Calculated properties

(001) tetragonal RuRh4 surface [#87], 5.7-Å-thick slab | DFT (PBEsol) | surface energy σ 2.96 J/m²
chalcopyrite CdSiAs2 [I-42d] | HSE06 hybrid DFT | calculated largest gap near EF 1.443 eV | calculated HOMO-LUMO energy gap ΔEHL 1.443 eV; vs observed: band gap 1.55 eV (chalcopyrite, 298 K, direct)
hexagonal UIrSn [#189] | HSE12s | calculated energy band gap 0.00 eV
Ti4CuBi2 [I4/mcm] | PET-MAD-S 1.6 (machine-learned potential) (remark: without LO-TO splitting) | highest-frequency Γ mode without LO–TO splitting 307 1/cm
orthorhombic Ni3Fe2Cu3 [#65] | r2SCAN meta-GGA | total magnetic moment per atom 1.06 μB/atom
orthorhombic Mg2Cd4Y3Ag3 [#44] | r2SCAN meta-GGA | electronic density of states near the Fermi level (within about 0.4 eV) 0.401 states/eV per atom | arithmetic mean of the Voigt and Reuss shear moduli 25.60 GPa | Young's modulus E in the Hill approximation 67.95 GPa | mixing energy relative to Mg2YAg and Cd2YAg in the F-43m structure 12.75 meV atom⁻¹ | Poisson's ratio from the Hill-averaged bulk and shear moduli 0.327 | polycrystalline longitudinal elastic wave velocity vl 3.780 km s⁻¹
orthorhombic MgSiSbAs [#24] | DFT-LDA | formation energy from the elements -0.14 eV/atom
rhombohedral Pb3CdSe3Te [#160], neutral point defect Te_{Se} (site 1 of 3), 32-atom supercell, referenced to the pure elements | TPSS (remark: doubtful: it includes the strain energy of another functional's geometry) | formation energy 0.49 eV
(110) cubic HfZrRuRh surface [#216], 4.6-Å-thick slab | optB88-vdW (remark: doubtful: it includes the strain energy of another functional's geometry) | surface energy σ 1.86 J/m²
Ti3Se5 [P-1], neutral Se vacancy (site 4 of 5), 32-atom cell | GFN1-xTB (tight binding) | electronic density of states near the Fermi level (within about 0.4 eV) 2.582 states/eV per atom
tetragonal Fe2PtAu [#123] | DFT-LDA | total magnetic moment per atom 1.53 μB/atom
Ge2SnSiO8 [Imm2] | rigid-ion Morse (force field) | aggregate shear-wave velocity VS 3.550 km s⁻¹ | Debye temperature from elastic constants 557.4 K
(001) monoclinic Co5Ni2 surface [#12], 16.2-Å-thick slab | HSE06 hybrid DFT | calculated energy band gap 0.00 eV
tetragonal Hf2AgZn2 [#127] | PET-OMat-S (machine-learned potential) | incompressibility 108 GPa
monoclinic Cd2Sn2PAs3 [#5] | BEEF-vdW | formation energy from the elements -0.11 eV/atom
monoclinic Hf2Ta3Nb3C8 [#12], point defect N_{C} (next to 1 Hf, 2 Nb and 3 Ta), x_N = 12.5% | GAM | electronic density of states near the Fermi level (within about 0.4 eV) 0.300 states/eV per atom
(100) tetragonal TiMnSb surface [#129], 8.1-Å-thick slab | DFT (PBEsol) | calculated energy band gap 0.00 eV
(11-20) hexagonal FeCo7 surface [#187], 4.9-Å-thick slab | r2SCAN meta-GGA | work function Φ 4.46 eV
tetragonal Li2BaGeO4 [#121] | SevenNet-0 (machine-learned potential) | arithmetic mean of the Voigt and Reuss shear moduli 33.06 GPa | Young's modulus E in the Hill approximation 86.03 GPa | C11 121.4 GPa | C12 59.92 GPa | C13 47.62 GPa | C33 101.0 GPa
monoclinic Cr3FeCo8 [#8] | MACE-MPA-0 (machine-learned potential) | volume 10.8 A^3/atom
(0001) hexagonal IrAl3 surface [#194], 15.5-Å-thick slab | r2SCAN meta-GGA | electronic density of states near the Fermi level (within about 0.2 eV) 0.418 states/eV per atom
tetragonal SrAgGa6 [#123] | DFT (PBEsol) | volume 19.9 A^3/atom
rhombohedral ordered Rb0.8K0.2H [#166] | DFT (PBEsol) | C33 23.61 GPa | C44 10.67 GPa | Poisson's ratio from the Hill-averaged bulk and shear moduli 0.205 | polycrystalline longitudinal elastic wave velocity vl 3.151 km s⁻¹ | aggregate shear-wave velocity VS 1.919 km s⁻¹ | Debye temperature from elastic constants 215.2 K
(100) orthorhombic Ca2Pt2Sn surface [#71], 8.9-Å-thick slab | DFT (PBEsol) | surface energy σ 1.07 J/m²
hexagonal V2GaC [#194] | SCAN+rVV10 | electronic density of states near the Fermi level (within about 0.4 eV) 0.560 states/eV per atom
(11-20) rhombohedral YPt2Al surface [#166], 4.3-Å-thick slab | r2SCAN meta-GGA (remark: doubtful) | electronic density of states near the Fermi level (within about 0.2 eV) 0.280 states/eV per atom
A15 Mo3Pt, point defect Pd_{Mo}, x_Pd = 2.08% | r2SCAN+SOC (remark: doubtful) | electronic density of states near the Fermi level (within about 0.4 eV) 0.954 states/eV per atom
(11-20) trigonal Ir7Rh2 surface [#162], 9.4-Å-thick slab | PET-MAD-S 1.6 (machine-learned potential) | surface energy σ 2.79 J/m²
Cs2NaTiBr6, slab cut parallel to the (110) plane, ≈8-Å-thick layer | HSE06 hybrid DFT | largest on-site spin moment 0.904 Bohr magnetons
InSn2, slab cut parallel to the (001) plane, ≈7-Å-thick layer | PBEsol+SOC (remark: doubtful) | electronic density of states near the Fermi level (within about 0.2 eV) 0.705 states/eV per atom
Hf5IrGa2 [Fmmm] | r2SCAN meta-GGA | unit-cell edge length a 9.737 angstrom | unit-cell parameter b 9.737 angstrom | unit cell dimension c 12.97 angstrom
Ga8Te2Se5S [P1], Bi substituting for Te (site 2 of 2), 1 in 4 | SOGGA (remark: doubtful: the moment doesn't fit the electron count, so bands are partly filled on this k-mesh) | calculated HOMO-LUMO energy gap ΔEHL 0.000 eV